Al3BaPt (I4mm); r²SCAN; ε2^inter(3 eV) 9.2; ε2^inter(5 eV) 6.3